First-principles data

Q: What does RPBE-D3//r2SCAN+rVV10 give for Hf(NEt2)4 adsorbed on dried amorphous SiO2, with strained, exposed Si and 1.4 free OH per nm² (coverage 0.34 per nm², reacted: HfC16H41N4 (with H from the surface, on O)) (remark: the same calculation in r2SCAN+rVV10 missed its lab check; one small patch, and a learned potential made the glass; the surface is metastable, as it has a lower form; other products may be lower)?
A: The adsorption energy of the reacted state relative to the gas-phase molecule (negative if exothermic) is -2.33 eV.

Task: estimate the r2SCAN+rVV10 result for atomic H on Cl/Si(111) with a single Cl bonded to each top Si atom (coverage 0.87 per nm², reacted: HCl (with Cl from the surface, unbound)) (remark: not checked against measurements; other products may be lower).
Answer: adsorption energy of the reacted state relative to the gas-phase molecule (negative if exothermic) -0.64 eV